Simulation summary

When the band of the antisymmetric deformation of GeH3 bonded to Ge (2 modes per cell) at the reacting site after the step GeH4(g) → GeH3* + H* (at the two atoms of one dimer (bare Ge and bare Ge)) on otherwise H-covered Si(001)-2×1 (2.4 nm² cell) is calculated with DFT (PBEsol) (remark: not checked against measurements; the product may have lower forms; rough, from few k-points), the infrared intensity (per cell, summed over both in-plane directions) is 92 km/mol.
When the band of the bend of CH bonded to two C and Hf (mixed with the rock of CH3 bonded to N; the 3rd highest in wavenumber of 6 such; 2 modes per cell) at the reacting site after the step O-H* + HfCp(NMe2)3 → O-Hf(C5H5)(NMe2)2* + HNMe2 on hydroxylated (101) face of α-cristobalite SiO2 with 4.9 OH nm⁻² present as single silanols (cell area 1.6 nm²) is calculated with DFT (PBEsol) (remark: not checked against measurements; the product may have lower forms; rough, from few k-points), the infrared intensity (per cell, summed over both in-plane directions) is 5.9 km/mol.